Calculations on a Ga atom (bonded to 5 O; 3.42 Å from the defect) at interstitial H (charge -1; as H on metal; nearest metals Ga at 1.7 Å, Ga at 1.8 Å, Ga at 2.6 Å, Ga at 3.2 Å and Ga at 3.4 Å) in amorphous Ga2O3 with LAK on r2SCAN geometries (remark: such values missed their lab check; a learned potential made the glass; usually not the lowest form at this charge; the sign means little, as η is near 1) yield a C_Q(⁷¹Ga) of 13.6 MHz.

With LAK on r2SCAN geometries, we obtain for a Ga atom (bonded to 4 O; 3.36 Å from the defect) at an O vacancy (charge 0; the missing O was bonded to 2 In and 1 Ga; nearest metals In at 1.0 Å, In at 2.2 Å, Ga at 2.9 Å, Ga at 3.4 Å and Zn at 3.7 Å) in melt-quenched amorphous InGaZnO4 (quench rate 270 K/ps) (remark: such values missed their lab check; a learned potential made the glass; the structure isn't a minimum in HSE06) a C_Q(⁷¹Ga) of -8.0 MHz.

Calculations on a Ga atom (bonded to 5 O at 1.87 to 2.03 Å) in amorphous In-Ga-Zn-O (In:Ga:Zn = 2:1:1) (melt-quench model no. 4, without defects) with r2SCAN with semicore states (remark: such values missed their lab check; a learned potential made the glass) yield a C_Q(⁷¹Ga) of -6.3 MHz.

With HSE06 on r2SCAN geometries, we obtain for a Ga atom (bonded to 4 O; 2.95 Å from the defect) at interstitial H (charge +1; as a hydroxyl; nearest metals In at 2.7 Å, In at 2.8 Å, In at 2.8 Å, Ga at 3.0 Å and In at 3.2 Å) in amorphous In-Ga oxide (In:Ga = 3:1) (remark: such values missed their lab check; a learned potential made the glass; includes a lasting rearrangement of the glass) a C_Q(⁷¹Ga) of 18.3 MHz.